First-principles data

orthorhombic Zr₂Zn₃Ga (Pmm2) by AM05 → density of electronic states g(E) within roughly 0.2 eV on either side of the Fermi level 0.517 states/eV per atom
orthorhombic Al₅N₂P₃ (Imm2) by MACE-MPA-0 (machine-learned potential) → mean atomic volume 16.0 Å^3/atom
rhombohedral KY₂NbO₆ (R3) by MACE-MPA-0 (machine-learned potential) (remark: without LO-TO splitting) → ω_max(Γ) 650 cm⁻¹
tetragonal VGeSb (I4mm), fixed VGeAs cell by r2SCAN → density of electronic states g(E) within roughly 0.2 eV on either side of the Fermi level 0.310 states/eV per atom, mean Fermi speed 3.298 10⁵ m/s
trigonal TaMoSi₂C₄ (P3m1), at p = 4 GPa by r2SCAN+SOC → density of electronic states g(E) within roughly 0.2 eV on either side of the Fermi level 0.391 states/eV per atom
cubic aluminum orthoniobate (F4̄3m) by vdW-DF3-opt1 (remark: without LO-TO splitting) → ω_max(Γ) 1027 cm⁻¹
NaCu2AsTe4 (I-42m) by MS-B86bl (remark: doubtful: the gap is so narrow that the bands may be inverted) → hole effective mass mh* harmonically averaged over directions 0.476 m₀
triclinic GeB₂ZrS₃O₃ (P1) by HSE06 → effective mass of electrons 1.78 m₀
cubic TiNbVW (F4̄3m), under biaxial strain of +1.5% in the (001) plane by PET-OMAD-S (machine-learned potential) → E_strain 3.654 meV/atom, average in-plane stress (tensile positive) 2.560 GPa
tetragonal MgHf₂Zn (P4mm) by r2SCAN → ρ0λ within the basal plane 14.23 10⁻¹⁶ Ω m²
trigonal VMn₃Ga₂C₂ (P3m1) by r2SCAN → total magnetic moment per atom 0.97 μB per atom
tetragonal MgZnO₂ (P4̄m2) by PET-OMAD-S (machine-learned potential) → Debye temperature (elastic) 462.1 K
CaMnAs (P4/nmm) by r2SCAN+D3(BJ) (remark: doubtful) → bulk modulus B 64 GPa
rhombohedral MgCdO₂ (R3̄m) by r2SCAN (remark: without LO-TO splitting) → ω_max(Γ) 517 cm⁻¹
tetragonal NiCu₂ (I4/mmm), under uniaxial strain of -2.4% in the [110] direction by AM05 → density of electronic states g(E) within roughly 0.2 eV on either side of the Fermi level 0.655 states/eV per atom, mean Fermi speed 4.536 10⁵ m/s, E_strain 1.782 meV/atom, σ (uniaxial, tension positive) -2.154 GPa
tetragonal B₄AsBi₃ (I4̄2m) by r2SCAN → hole effective mass mh* harmonically averaged over directions 0.142 m₀, highest Γ-point phonon frequency of the simulation cell 611.5 cm⁻¹
orthorhombic ScFeO₃ (Amm2) by TM (remark: not the ground state) → formation energy -2.35 eV/atom
tetragonal PdNi₂Tl (P4/mmm) by HSE03 → total magnetic moment per atom 0.44 μB per atom
hcp aluminium, under uniaxial strain of +0.8% in the [0001] direction by EAM (force field) → E_strain 0.164 meV/atom, σ (uniaxial, tension positive) 0.397 GPa
ScAu2Ga (Fm-3m) by BEEF-vdW → lowest optical phonon frequency at Γ (imaginary shown as negative) 73.29 cm⁻¹
monoclinic Y₃Lu₅O₄ (C2) by SevenNet-0 (machine-learned potential) → bulk modulus B 115 GPa
C15b MgYNi₄ by HSE06 → formation energy -0.31 eV/atom
rhombohedral MgHg₂ZnSe₄ (R3m), +2.4% strain along the [0001] axis, no transverse cell relaxation by LDA → E_strain 4.105 meV/atom, σ (uniaxial, tension positive) 2.103 GPa
tetragonal BaAgSi₃ (I4mm) by PBEsol → bulk modulus B 78 GPa
epsilon1-tricopper germanide (Pmmn), under biaxial strain of +2% in the (010) plane by LDA → density of electronic states g(E) within roughly 0.2 eV on either side of the Fermi level 0.283 states/eV per atom
tetragonal CaHfAu₂ (P4/mmm) by HSE06 (remark: without LO-TO splitting) → ω_max(Γ) 194 cm⁻¹
orthorhombic Ga₂TaAsO₈ (Cmmm), ε_biax = -3.6% in the (010) plane, all other strains zero by r2SCAN → E_strain 63.91 meV/atom, average in-plane stress (tensile positive) -30.58 GPa
trigonal CuIn₂SnBi (P3m1) by HSE06 → formation energy 0.09 eV/atom
Cs3OI (Pm-3m) by SevenNet-0 (machine-learned potential) → mean atomic volume 41.6 Å^3/atom
tetragonal MgRh₂B₂ (I4/mmm) by r2SCAN → density of electronic states g(E) within roughly 0.2 eV on either side of the Fermi level 0.129 states/eV per atom, unscreened plasma energy averaged over polarisation directions 3.542 eV, unscreened plasma energy in the basal plane 3.793 eV, Drude plasma energy ħω_p along the c axis 2.980 eV, ρ × λ (directional average) 26.89 10⁻¹⁶ Ω m², ρ0λ within the basal plane 23.89 10⁻¹⁶ Ω m²
monoclinic Si₃CO₈ (C2) by PBEsol → formation energy -2.32 eV/atom
monoclinic Li₃H₃I₂ClBr₃ (Cm) by LDA → mean atomic volume 21.6 Å^3/atom